Simulation summary

[r2SCAN] PdPtSbI in P3m1, #156: formation enthalpy = -0.20 eV atom⁻¹
[MACE-MPA-0 (machine-learned potential)] AuBS₂ in I4̄2d, #122: formation enthalpy = -0.03 eV atom⁻¹
[LAK] Cd₂SSe in Pmc2₁, #26 (remark: doubtful: it includes the strain energy of another functional's geometry): formation enthalpy = -0.86 eV atom⁻¹
[rSCAN] Pb2HfZrO6 in Fm-3m (remark: doubtful: it includes the strain energy of another functional's geometry): formation enthalpy = -2.70 eV atom⁻¹